| formula | symmetry | system | functional | remark | result |
|---|---|---|---|---|---|
| monoclinic zirconia | P2_1/c | Ga substituting for Zr, charge 0, spin 1/2, about C1 symmetry, nucleus: O with 1 Ga at 2.16 Å and 2 Zr at 2.28 to 2.29 Å, with the most spin | HSE06 | a lower, rearranged state exists | PAW-sphere p spin population of the atom 0.703 electrons |
| amorphous Ga-Zn-O with Ga:Zn = 2:1 | - | O atom (bonded to 2 Ga and 1 Zn; 3.23 Å from the defect) at an O vacancy (charge 0; the missing O was bonded to 2 Ga and 1 Zn; nearest metals Zn at 1.5 Å, Ga at 1.6 Å, Ga at 1.8 Å, Ga at 3.1 Å and Ga at 3.3 Å) | HSE06 on r2SCAN geometries | such values missed their lab check; a learned potential made the glass | ¹⁷O C_Q 5.26 MHz |
| magnesium oxide | - | Au substituting for Mg, charge -1, atom: Mg with 6 O at 1.93 to 2.12 Å, 4.3 Å from the defect | r2SCAN ΔSCF | such values missed their lab check, which had only other elements; the frozen core may make Mg's shifts 10 to 20% too large | binding-energy shift of the Mg 2p photoemission peak from its position in the defect-free material -0.74 eV; initial-state contribution to the Mg 2p core-level shift relative to the perfect crystal -0.64 eV; core-hole screening component of the magnesium 2p XPS chemical shift vs. the defect-free crystal -0.10 eV |
| third intermediate in the aqueous cleavage of the Si-O bond of SiF3-OZr(OH)3 (a cluster model of a silicate of Zr) by HF | - | 3 further explicit waters, etchant at 1 mol/L, associative path; at this point: adduct | ωB97M-V/SMD//B3LYP-D4 | - | Wiberg index of the scissile Si–O bond to the leaving group 0.49; intrinsic atomic orbital partial charge on the central silicon atom 1.99 e; IAO atomic charge on the departing O atom -0.84 e |
| wurtzite AlN | P63mc | Si on Al's site next to Zr on Al's site, charge +1, spin 1/2, about C1 symmetry, nucleus: Si with 4 N at 1.73 to 1.79 Å, part of the defect, 3.25 Å from the atom with the most spin | r2SCAN on HSE06 geometries | the isotropic part lacks core polarization | Si-29 contact hyperfine constant -42.3 MHz; anisotropic ²⁹Si hyperfine constant b (A∥ = a + 2b) -2.14 MHz |
| amorphous Ga-Zn-O with Ga:Zn = 1:1 | - | Ga atom (bonded to 4 O and 1 H; to 5 O without the defect; 2.10 Å from the defect) at an O vacancy holding one H (charge +1; as H on metal; the missing O was bonded to 2 Ga and 2 Zn; nearest metals Ga at 1.8 Å, Ga at 2.1 Å, Zn at 2.4 Å, Zn at 2.4 Å and Zn at 3.5 Å) | r2SCAN | such values missed their lab check; a learned potential made the glass; the sign means little, as η is near 1 | ⁷¹Ga quadrupolar coupling constant C_Q -34.1 MHz; η (EFG) 0.97 |
| HfO2 + 9.38 at.% Y + 9.38 at.% P (cation basis), orthorhombic Pbca, antipolar | - | zero stress, one Hf26Y3P3O64 special quasirandom structure (SQS) | r2SCAN | not checked against measurements | energy difference from the monoclinic phase, E − E_monoclinic 64.5 meV per formula unit |
| amorphous In-Ga-Zn oxide (In:Ga:Zn = 3:2:1) | - | Ga atom (neighbours O at 1.83, 1.83, 1.84 and 1.88 Å; nearest metal Ga at 2.91 Å), defect-free, quenched sample 3 | r2SCAN | not checked against measurements; a learned potential made the glass | initial-state Ga 1s binding energy relative to the average for gallium in the defect-free film -0.07 eV |
| amorphous In-Zn-O with In:Zn = 1:2 | - | Zn atom (bonded to 4 O; 3.78 Å from the defect) at interstitial H (charge -1; as a hydroxyl; nearest metals Zn at 2.5 Å, Zn at 2.6 Å, Zn at 2.6 Å, In at 2.7 Å and In at 2.7 Å) | r2SCAN | such values missed their lab check; a learned potential made the glass; it may ionize in a larger cell; metals trap two of the electrons, and in HSE06 such forms are almost never as stable as charge +1; includes a lasting rearrangement of the glass | ⁶⁷Zn NQCC (C_Q) -14.3 MHz; η (EFG) 0.32 |
| bare Al(111) surface | - | band of the antisymmetric Si-C stretch of CH3 bonded to Si (mixed with the rock of CH3 bonded to Si; 2 modes per cell) at the reacting site before the step SiMe3* → SiMe2* + Me* (earlier: SiMe3(NMe2) dissociates at its bond to NMe2), 1.1 nm² supercell | PBEsol | such values missed their lab check in r2SCAN+rVV10 | harmonic vibrational frequency (intensity-weighted average) 654 cm^-1 |
| N2O(ads) on Rh(111) precovered with cyclopentadienyl (Cp) groups at 1.9 per nm² | - | 1.57 nm² surface supercell | optB88-vdW//rev-vdW-DF2 | the same calculation in rev-vdW-DF2 missed its lab check on clean surfaces | E_ads (negative if bound) -0.85 eV |
| a free-standing (110) film of 4 cation layers cut from α-PbO2-type (Pbcn) SnO2 | - | indexed on a 4.7 × 5.7 × 5.2 Å cell, with 2 HF taken up on each face per 39 Å² cell | r2SCAN+rVV10 | not checked against measurements; sensitive to the arrangement of H | absolute difference in E_vac between the top and bottom surfaces 0.00 eV; ionization energy shift with respect to the bare film (referenced to the bulk band edge, average of both faces) 1.01 eV |